Simulation summary

Compound & Symmetry & lab value & Method & Result \\
\hline
CuAl$_{2}$SiO$_{6}$ & #1 & - & r²SCAN+U & bulk elastic modulus 238 GPa \\
KBa$_{3}$Hf$_{2}$NbO$_{10}$ & #38 & - & HSE06 & theoretical smallest direct gap 2.66 eV \\
ordered Zr$_{0.5}$Ti$_{0.5}$O$_{2}$ & #88 & ZrTiO4 (Pbcn): formation enthalpy = -2024.1 kJ/mol (298 K) & r²SCAN+U & E$_{f}$ -3.6 eV per atom \\
Rb$_{2}$ZnBeFeTe$_{4}$ & #23 & - & HSE06 & theoretical smallest direct gap 2.62 eV \\